With ωB97X-D3(BJ), we obtain for gaseous Hf(N(SiH3)2)(N(CH3)2)2Cp a dipole moment μ of 2.62 D.
With scalar-relativistic r²SCAN, we obtain for a free pair of neutral gallium and antimony atoms (lowest-energy state found, μ > 0 for Sb(δ+) polarity) a dipole at 0.3 Å internuclear separation of -0.63 D, a dipole at 0.35 Å internuclear separation of -0.94 D, a dipole at 0.4 Å internuclear separation of -1.88 D, a dipole at 0.45 Å internuclear separation of 0.62 D, a dipole at 0.5 Å internuclear separation of -1.42 D and a dipole at 0.6 Å internuclear separation of -2.70 D.
With ωB97X-D3(BJ), we obtain for gaseous Rh(C2H5)ClI(PF3) a dipole moment μ of 2.43 D.
Calculations on an isolated pair of neutral Li and Zn atoms (lowest electronic state found, positive if the Zn end is positive) with scalar-relativistic r²SCAN yield a dipole at 0.07 Å internuclear separation of -0.08 D, a dipole at 0.1 Å internuclear separation of -0.01 D, a dipole at 0.125 Å internuclear separation of 0.10 D, a dipole at 0.15 Å internuclear separation of 0.19 D, a dipole at 0.2 Å internuclear separation of 0.24 D and a dipole at 0.25 Å internuclear separation of 0.17 D.
With PBE0-D3(BJ), we obtain for gaseous Ti(C5Me5)I3 a dipole moment of 6.03 D, an E_HOMO of -6.78 eV, a computed energy difference between the LUMO and the HOMO of 3.99 eV, a zero-point vibrational energy of 593.8 kJ/mol, a standard molar entropy at 298 K of 607 J/(mol K) and a strongest IR band position (harmonic) of 3046 cm⁻¹.
With scalar-relativistic r²SCAN, we obtain for a free pair of neutral cadmium and hafnium atoms (lowest-energy state found, μ > 0 for Hf(δ+) polarity) a dipole at 2.6 Å internuclear separation of 0.31 D and a dipole at 2.8 Å internuclear separation of 0.23 D.
Calculations on an isolated pair of neutral Ca and Mo atoms (lowest electronic state found, positive if the Mo end is positive) with scalar-relativistic r²SCAN yield a dipole at 2 Å internuclear separation of -3.68 D, a dipole at 2.2 Å internuclear separation of -2.26 D, a dipole at 2.4 Å internuclear separation of -1.99 D, a dipole at 2.6 Å internuclear separation of -0.11 D and a dipole at 2.8 Å internuclear separation of -0.28 D.
Calculations on gaseous MoO(NEtMe)4 with PBE0-D3(BJ) yield a dipole moment of 2.51 D, an E_HOMO of -5.53 eV, a computed energy difference between the LUMO and the HOMO of 3.91 eV, a zero-point vibrational energy of 1171.5 kJ/mol, a standard molar entropy at 298 K of 698 J/(mol K) and a strongest IR band position (harmonic) of 2979 cm⁻¹.
With ωB97M-V without VV10//ωB97X-D3(BJ), we obtain for gaseous As(vinyl) (name: vinylarsenic) a μ of 0.90 D.
With scalar-relativistic r²SCAN, we obtain for an isolated pair of neutral Co and Mo atoms (lowest electronic state found, positive if the Mo end is positive) a dipole at 0.25 Å internuclear separation of -1.02 D, a dipole at 0.3 Å internuclear separation of 1.29 D, a dipole at 0.35 Å internuclear separation of 0.47 D, a dipole at 0.4 Å internuclear separation of -0.36 D, a dipole at 0.45 Å internuclear separation of -0.56 D and a dipole at 0.5 Å internuclear separation of 1.38 D.
Calculations on gaseous RuCpCl with ωB97X-D3(BJ) yield a dipole moment μ of 4.54 D.
With PBE0-D3(BJ), we obtain for gaseous In(allyl)Me2 a dipole moment of 0.92 D, an E_HOMO of -6.06 eV, a computed energy difference between the LUMO and the HOMO of 5.14 eV, a zero-point vibrational energy of 366.9 kJ/mol, a standard molar entropy at 298 K of 439 J/(mol K) and a strongest IR band position (harmonic) of 999 cm⁻¹.
With scalar-relativistic r²SCAN, we obtain for a free pair of neutral argon and molybdenum atoms (lowest-energy state found, μ > 0 for Mo(δ+) polarity) a dipole at 2 Å internuclear separation of -4.06 D, a dipole at 2.2 Å internuclear separation of -3.49 D, a dipole at 2.4 Å internuclear separation of -2.86 D, a dipole at 2.6 Å internuclear separation of -2.25 D, a dipole at 2.8 Å internuclear separation of -1.71 D and a dipole at 3 Å internuclear separation of -1.26 D.
Calculations on gaseous Ru(thd)2 (thd: 2,2,6,6-tetramethyl-3,5-heptanedionato) with PBE0-D3(BJ) yield a dipole moment of 0.03 D, an E_HOMO of -5.08 eV, a computed energy difference between the LUMO and the HOMO of 3.28 eV, a zero-point vibrational energy of 1484.7 kJ/mol, a standard molar entropy at 298 K of 814 J/(mol K) and a strongest IR band position (harmonic) of 1570 cm⁻¹.
Calculations on a free pair of neutral titanium and germanium atoms (lowest-energy state found, μ > 0 for Ge(δ+) polarity) with scalar-relativistic r²SCAN yield a dipole at 1.2 Å internuclear separation of -1.90 D, a dipole at 1.3 Å internuclear separation of -2.17 D, a dipole at 1.4 Å internuclear separation of -2.49 D, a dipole at 1.5 Å internuclear separation of -2.71 D, a dipole at 1.6 Å internuclear separation of -2.01 D and a dipole at 1.8 Å internuclear separation of -2.90 D.
With ωB97M-V without VV10//ωB97X-D3(BJ), we obtain for gaseous Sn(O)Me (name: methyloxotin) a μ of 3.20 D.